We ran LDA on Pt2S2SeTe (P1) (Cm order with 54% unlike pairs) and found that its calculated band gap is 0.00 eV.
We ran PBEsol on intermetallic Pt5Al6 (Immm) (on the lattice of Ni5Al6) and found that its calculated band gap is 0.00 eV.
When VNi4S4 (I-42m) (on the lattice of HfNi4S4) is calculated with PBEsol+DMFT, the calculated band gap is 0.00 eV.
When cadmium sulfide (CdS) (Cmcm) is calculated with LDA (remark: doubtful: the gap is so narrow that the bands may be crossed or inverted), the calculated band gap is 0.04 eV. In experiments on CdS (hexagonal, P63mc), the band gap is 2.42 eV.